Computed values

r2SCAN on r2SCAN+rVV10 geometries predicts that a surface Zr atom (bonded to 6 O, and to S of the adsorbate; 1.1 Å below the adsorbate-free surface's top heavy atom) beside intact adsorbed BuSH on bare monoclinic ZrO2(-111) (coverage 0.75 per nm²) (remark: at best metastable, as a reacted form is lower) has a ground-state Bader charge of Zr of 2.62 e and a Zr Bader charge (core-hole state, incl. hole charge) of 2.63 e.